When a Sn atom occupying a Sb lattice site (site 1 of 4) in a sheet of ordered Sb₂Se₁.₅Te₁.₅ (12.5% Sn doping) is calculated with r2SCAN, the thickness between the outermost atoms is 7.149 Å, the avg. dopant–NN distance (6 neighbors) is 2.926 Å and the areal strain based on area per atom is 0.078 %. When a neutral Mo antisite on the Ta site in a sheet of TaMoSe₄ (36-site supercell) is calculated with r2SCAN, the thickness between the outermost atoms is 3.321 Å, the average outward displacement of the defect's nearest neighbors is -0.033 Å and the largest host-atom relaxation distance is 0.069 Å.